DFT results

Compound & Space group & Functional & Result \\
\hline
tetragonal HfZr2TaN & P4/mmm & DFT (r2SCAN) & minimum Hf–N interatomic distance 2.20 angstrom; minimum Zr–N interatomic distance 2.26 angstrom; minimum Zr–Ta interatomic distance 3.15 angstrom \\
triclinic C14H9Cl3N2 & P-1 & r²SCAN+rVV10 & formation energy per atom -0.04 eV/atom \\
rhombohedral LiLu(CO3)2 & R-3 & r²SCAN shifted to the HSE06 gap & optical absorption edge at 1 μm⁻¹ (direct transitions only) 7.12 eV; calculated excess of the optical onset over the energy gap 0.54 eV; optical absorption edge at 10 μm⁻¹ (direct transitions only) 7.66 eV; 589 nm absorption coefficient due to k-conserving transitions 0.00 per μm; ideal solar cell efficiency for a 0.5 μm thick absorber with direct absorption only 0.0 % \\
tetragonal LiNiScF6 & P42nm & r²SCAN+U & atomic volume 11.4 Å³ per atom \\
cubic Fr2OsCl6 & Fm-3m & r²SCAN+rVV10 & atomic volume 30.3 Å³ per atom \\
triclinic CrW2TeO12 & P1 & DFT (r2SCAN) & atomic volume 12.1 Å³ per atom \\
orthorhombic CsLi2BS3 & Pnma & DFT (r2SCAN) & m*_h,b 1.3 m0; hole effective mass along c 3.9 m0; hole effective mass along a 7.7 m0 \\
monoclinic Ba2Ir2Ge2B & C2/m & DFT (r2SCAN) & elastic tensor component C44 33.3 GPa; elastic tensor component C55 26.8 GPa; elastic tensor component C66 26.3 GPa; elastic tensor component C15 2.5 GPa; elastic tensor component C25 7.3 GPa; elastic tensor component C35 -8.7 GPa \\